Computed values

Compound  Symmetry  Functional  k_film(365 nm)  Index of refraction of the film at 365 nm
BiSc2O2  I4/mmm, #139  r2SCAN, with independent particles  1.63  2.92